When an In atom (with a share of the trapped electrons; neighbours O at 2.15, 2.27 and 2.28 Å; nearest metal In at 3.06 Å; 2.64 Å from the defect) at interstitial H (charge -1; as a hydroxyl; nearest metals Ga at 2.3 Å, Zn at 2.4 Å, In at 2.6 Å, Zn at 2.9 Å and In at 3.0 Å) in low-density amorphous InGaZnO₄ (4.75 g/cm³) is calculated with DFT-r2SCAN (remark: not checked against measurements; a learned potential made the glass; metals trap two of the electrons, and in HSE06 such forms are almost never as stable as charge +1; without the cell's charged background, about 0.2 eV higher per unit of positive charge; with the core hole its sign may differ), the initial-state In 1s binding-energy shift (relative to its element's mean in the defect-free film) is 0.08 eV and the initial-state In 1s binding-energy shift (relative to the same atom without the defect) is -0.14 eV.
We ran rev-vdW-DF2//r2SCAN+rVV10 on the reaction O-H* + SiMe3(OEt) → O-SiMe2(OEt)* + CH4 (first ligand exchange) on α-cristobalite SiO₂(101) with 4.9 Q3 silanols (single Si-OH) per nm² (1.63 nm² surface cell) (remark: r2SCAN+rVV10 missed its lab check on barriers) and found that its activation barrier (from the adsorbed state) is 1.94 eV, its transition-state energy (relative to the separated reactants) is 1.12 eV, its reverse barrier (from the adsorbed products) is 3.12 eV and its overall barrier (largest rise from any state to a later one, desorption included) is 1.94 eV.